Simulation summary

Formula & Symmetry & Functional & Compression modulus [GPa] \\
\hline
monoclinic cesium barium mercury sulfide Cs2BaHg2S4 & No. 12 & DFT-PBEsol & 22 \\
orthorhombic Zr4CN2O & No. 65 & DFT-r2SCAN & 232 \\
Ba2LiAgHfS5 & P-1 & PET-OMat-S+D3(BJ) (machine-learned potential) & 48 \\
rhombohedral Co-Pt-Ni compound CoPt2Ni & No. 166 & DFT-PBEsol & 254 \\
rhombohedral tantalum titanium carbide Ta3Ti2C5 & No. 166 & PET-OMat-S (machine-learned potential) & 287 \\
trigonal Co-Ni-Cu compound Co6NiCu3 & No. 156 & MACE-MPA-0 (machine-learned potential) & 169 \\
rhombohedral Co-Cu compound Co4Cu3 & No. 166 & PET-OMat-S (machine-learned potential) & 170 \\
orthorhombic hafnium zirconium nitride HfZr2N & No. 36 & DFT-PBEsol & 142 \\